According to r2SCAN ΔSCF on r2SCAN+rVV10 geometries, an F atom (in F5W; bonded to W; F-W 1.87 Å) of the adsorbed product of the step WF6 → WF5* + F* on pristine (10-10)-oriented slab of wurtzite-phase ZnO (surface concentration Γ = 0.75 nm⁻²) (remark: not checked against measurements; the product may have lower forms) has an initial-state component of the F 1s binding energy shift with respect to F bound to W in gaseous WF6 of -1.59 eV.
According to r2SCAN ΔSCF on r2SCAN+rVV10 geometries, an F atom (in FS; bonded to S) of reacted SF4 (split into FS (on Si) and 3 × F (on Si)) on bare Si(100), with buckled dimers (p(2×2)) (coverage 0.85 per nm²) (remark: not checked against measurements; other products may be lower) has a F 1s CLS, initial-state component, relative to F bonded to S in SF4(g), 4-atom mean of -1.15 eV.